With AM05, we obtain for SrMg4Sc [F-43m] (+0.8% uniaxial strain along [110]) a near-Fermi-level density of states (DOS, window half-width ≈ 0.2 eV) of 0.889 states/eV per atom, a strain energy E_s of 0.281 meV atom⁻¹ and an applied uniaxial stress (σ > 0 for tension) of 0.428 GPa.
With LDA, we obtain for ordered ScSe₀.₅Te₀.₅ [R3̄m, rhombohedral] a frequency of the lowest Γ-point optical mode (negative values denote imaginary frequencies) of 128.7 cm^-1.
Calculations on ZrAuIn [F-43m] with r2SCAN yield a G_Hill of 55.61 GPa, a polycrystalline Young's modulus (Hill) of 144.3 GPa, a second-order elastic constant C11 of 178.2 GPa, a second-order elastic constant C12 of 89.11 GPa and a second-order elastic constant C44 of 64.52 GPa.
Calculations on Co8 Pd1 [I4/mmm, tetragonal] (biaxially strained by +1% in the (001) plane) with HSE06 (remark: doubtful: it relaxed to a cell whose proportions differ from the given one's by over 8%) yield a magnetization M of 1.8 μB per atom.
Calculations on Cu2 Pd1 Zr2 [I4/mmm, tetragonal] with r2SCAN (remark: without LO-TO splitting) yield a maximum zone-center phonon frequency (no LO-TO splitting) of 198 cm^-1.
Calculations on Au1 I2 Na1 [P6₃/mmc, hexagonal] with PET-OMAD-S (machine-learned potential) yield a heat of formation of -0.6 eV atom⁻¹.
Calculations on MnSnF6 [R-3] with r2SCAN+rVV10 (remark: not the ground state; doubtful: it includes the strain energy of another functional's geometry) yield a heat of formation of -2.9 eV atom⁻¹.
Calculations on Cu2 Ge1 S1 Se2 [Cmc2₁, orthorhombic] with r2SCAN yield a frequency of the lowest Γ-point optical mode (negative values denote imaginary frequencies) of 53.63 cm^-1, a κ_l,avg (300 K) of 5.421 W m-1 K-1 and a mean κ_lat of the monoisotopic crystal at T = 300 K of 5.468 W m-1 K-1.